formula & space group & system & theory & remark & isotropic ¹¹⁹Sn hyperfine coupling a [MHz] & axial ¹¹⁹Sn hyperfine coupling b (A∥ = a + 2b) [MHz] \\
\hline
rutile SnO2 & P42/mnm & vanadium (V, which isn't a vacancy) on Sn's site, charge 0, spin 1/2, about D2h symmetry, nucleus: Sn with 6 O at 2.06 to 2.08 Å, 3.7 Å from the atom with the most spin, mean of 4 alike & PBEsol on HSE06 geometries & the isotropic part lacks core polarization & -6.99 & -3.21 \\
m-HfO₂ & - & nitrogen–tin defect pair (NO–SnHf), charge 0, spin 1/2, on the O site with 3 Hf at a mean 2.08 Å, about C1 symmetry, nucleus: Sn with 5 O at 2.03 to 2.15 Å and 1 N at 2.06 Å, part of the defect, 2.06 Å from the atom with the most spin & PBEsol on HSE06 geometries & this charge is never the stable one; the isotropic part lacks core polarization & 471 & 7.81 \\
wurtzite GaN & P6₃mc, no. 186 & lithium–tin defect pair (LiGa–SnGa), charge 0, spin 1/2, about C1 symmetry, nucleus: Sn with 4 N at 2.00 to 2.08 Å, part of the defect, 4.67 Å from the atom with the most spin & HSE06 & the isotropic part lacks core polarization & 9.61 & -0.80 \\
monoclinic Ga₂O₃ & - & tin–vacancy defect pair (SnGa–VGa), charge -1, spin 1/2, on the Ga site with 4 O at a mean 1.84 Å and the Ga site with 4 O at a mean 1.84 Å, about Cs symmetry, nucleus: Sn with 6 O at 2.02 to 2.06 Å, part of the defect, 3.71 Å from the atom with the most spin & DD-PBE0 on HSE06 geometries & this charge is never the stable one; the isotropic part lacks core polarization & 3.15 & -0.58 \\